First-principles data

At the HSE06 level, Oᵢ-Hᵢ in Si (charge 0, spin 1/2, about Cs symmetry, nucleus: Si with 4 Si at 2.35 to 2.36 Å, 5.68 Å from the atom with the most spin, mean of 2 alike) (remark: this charge is never the stable one; probably depends on the cell's size; the isotropic part lacks core polarization) shows a ²⁹Si principal hyperfine coupling constant (smallest in magnitude) of -34.2 MHz, a median-magnitude eigenvalue of A(²⁹Si) of -34.8 MHz and a ²⁹Si HF tensor principal value A_ii (largest in magnitude) of -38.5 MHz.